Calculated properties

formula; case; theory; remark; net GPC (Ti, 200 °C) [atoms/nm²]; net GPC (Al, 300 °C) [atoms/nm²]; net GPC (Ti, 300 °C) [atoms/nm²]
Al3Ti growth by thermal ALD on aluminum-terminated Al3Ti(110) from Ti(CH3)Cl3, then the aluminum precursor Al(N(CH3)2)3 and finally H2; doses: 10 Pa for 2 s then 100 Pa for 10 s then 100 Pa for 10 s, with 5 s purges; a mean-field microkinetic model on r2SCAN+rVV10//rev-vdW-DF2 (worse than guessing on published processes); "this model missed its lab check; growth from the precursor alone may be false; the model has no sink for the precursor's carbon, so any that stays limits growth; saturation is unsure, as dense layers rebuild the surface; self-limited growth, off the film's composition, with solid TiC favoured; not yet steady"; 0.50; 0.47; 1.3